Simulation summary

formula  case  method  remark  result
amorphous InGaZnO4 of low density (5.53 g/cm³)  Ga atom (bonded to 4 O at 1.83 to 1.90 Å) (the highest in coupling of 4 such), defect-free, quenched sample 2  HSE06 on r2SCAN geometries  such values missed their lab check; a learned potential made the glass  quadrupole coupling C_Q of ⁷¹Ga 23.9 MHz
amorphous In-Ga-Zn oxide (In:Ga:Zn = 2:1:1)  Ga atom (bonded to 4 O at 1.83 to 1.87 Å), defect-free, quenched sample 5  LAK on r2SCAN geometries  such values missed their lab check; a learned potential made the glass  quadrupole coupling C_Q of ⁷¹Ga 12.3 MHz
amorphous In-Ga-Zn oxide (In:Ga:Zn = 1:2:1)  Ga atom (with a share of the trapped electrons; neighbours O at 1.92, 1.93 and 1.96 Å; nearest metal Ga at 2.58 Å; 1.51 Å from the defect) at an O vacancy (charge 0; the missing O was bonded to 2 Ga and 1 Zn; nearest metals Ga at 1.5 Å, Ga at 1.6 Å, Zn at 2.1 Å, Zn at 3.4 Å and Ga at 3.5 Å)  LAK on r2SCAN geometries  such values missed their lab check; a learned potential made the glass  quadrupole coupling C_Q of ⁷¹Ga -23.6 MHz; field-gradient asymmetry η 0.58
a-In–Ga–Zn–O with cation ratio In:Ga:Zn = 1:3:2  Ga atom (bonded to 4 O; 2.84 Å from the defect) at interstitial H (charge -1; as H on metal; nearest metals Zn at 1.7 Å, Zn at 1.7 Å, Ga at 2.8 Å, Ga at 3.0 Å and Ga at 3.4 Å)  HSE06 on r2SCAN geometries  such values missed their lab check; a learned potential made the glass; usually not the lowest form at this charge  quadrupole coupling C_Q of ⁷¹Ga -17.9 MHz
amorphous In-Ga oxide (In:Ga = 1:1)  Ga atom (bonded to 4 O; to 5 O without the defect; 3.30 Å from the defect) at interstitial H (charge -1; as a hydroxyl; nearest metals Ga at 2.5 Å, In at 2.7 Å, Ga at 2.8 Å, In at 3.1 Å and Ga at 3.3 Å)  LAK on r2SCAN geometries  such values missed their lab check; a learned potential made the glass; it may ionize in a larger cell; metals trap two of the electrons, and in HSE06 such forms are almost never as stable as charge +1; includes a lasting rearrangement of the glass  quadrupole coupling C_Q of ⁷¹Ga -15.8 MHz
amorphous In-Ga oxide (In:Ga = 3:1)  Ga atom (bonded to 5 O at 1.91 to 2.14 Å), defect-free, quenched sample 4  LAK on r2SCAN geometries  such values missed their lab check; a learned potential made the glass  quadrupole coupling C_Q of ⁷¹Ga 23.6 MHz
a-In-Ga-O (cation ratio In:Ga = 2:1)  Ga atom (bonded to 5 O at 1.83 to 2.03 Å), defect-free, melt-quenched sample 1  LAK on r2SCAN geometries  such values missed their lab check; a learned potential made the glass  quadrupole coupling C_Q of ⁷¹Ga 6.6 MHz
a-In–Ga–Zn–O with cation ratio In:Ga:Zn = 4:2:3  Ga atom (bonded to 5 O; 3.41 Å from the defect) at interstitial H (charge -1; as a hydroxyl; nearest metals Zn at 2.7 Å, Ga at 2.7 Å, Zn at 2.7 Å, In at 2.8 Å and In at 3.0 Å)  LAK on r2SCAN geometries  such values missed their lab check; a learned potential made the glass; metals trap two of the electrons, and in HSE06 such forms are almost never as stable as charge +1; includes a lasting rearrangement of the glass  quadrupole coupling C_Q of ⁷¹Ga 20.0 MHz
amorphous In-Ga oxide (In:Ga = 1:2)  Ga atom (bonded to 4 O; 3.03 Å from the defect) at an O vacancy holding one H (charge +1; as H on metal; the missing O was bonded to 4 Ga; nearest metals Ga at 1.8 Å, Ga at 2.0 Å, Ga at 2.2 Å, Ga at 2.2 Å and Ga at 3.3 Å)  LAK on r2SCAN geometries  such values missed their lab check; a learned potential made the glass  quadrupole coupling C_Q of ⁷¹Ga 9.6 MHz
a-In–Ga–Zn–O with cation ratio In:Ga:Zn = 2:1:2  Ga atom (bonded to 5 O; 3.94 Å from the defect) at interstitial H (charge +1; as a hydroxyl; nearest metals In at 2.5 Å, Zn at 2.7 Å, In at 2.8 Å, Ga at 2.9 Å and In at 3.1 Å)  HSE06 on r2SCAN geometries  such values missed their lab check; a learned potential made the glass  quadrupole coupling C_Q of ⁷¹Ga 12.5 MHz
a-Ga-Zn-O (cation ratio Ga:Zn = 5:1)  Ga atom (bonded to 5 O; 3.75 Å from the defect) at an O vacancy (charge 0; the missing O was bonded to 2 Ga and 1 Zn; nearest metals Ga at 1.6 Å, Ga at 1.8 Å, Zn at 2.5 Å, Ga at 3.0 Å and Ga at 3.3 Å)  r²SCAN  such values missed their lab check; a learned potential made the glass  quadrupole coupling C_Q of ⁷¹Ga -16.0 MHz; field-gradient asymmetry η 0.54
a-In–Ga–Zn–O with cation ratio In:Ga:Zn = 5:1:3  Ga atom (neighbours O at 1.80, 1.86 and 1.87 Å; H at 1.70 Å; nearest metal In at 2.95 Å; 1.7 Å from the defect) at an O vacancy holding one H (charge +1; as H on metal; the missing O was bonded to 2 In, 1 Ga and 1 Zn; nearest metals Ga at 2.0 Å, In at 2.3 Å, In at 2.5 Å, Zn at 2.5 Å and In at 3.4 Å)  HSE06 on r2SCAN geometries  such values missed their lab check; a learned potential made the glass  quadrupole coupling C_Q of ⁷¹Ga -19.5 MHz; field-gradient asymmetry η 0.66